Calculated properties

Task: estimate the r2SCAN result for K<sub>4</sub>OBr<sub>2</sub> (I4/mmm, tetragonal) (remark: without LO-TO splitting).
Answer: top optical phonon 289 cm⁻¹

Task: estimate the r2SCAN result for Rb2TlPO4 (I-42m) (remark: without LO-TO splitting).
Answer: top optical phonon 975 cm⁻¹

Q: What does PET-OMat-S (machine-learned potential) give for TaVB4 (Immm) (remark: without LO-TO splitting)?
A: The top optical phonon is 856 cm⁻¹.

Q: What does PET-OMat-S (machine-learned potential) give for Mg2SbN (R-3m) (remark: without LO-TO splitting)?
A: The top optical phonon is 517 cm⁻¹.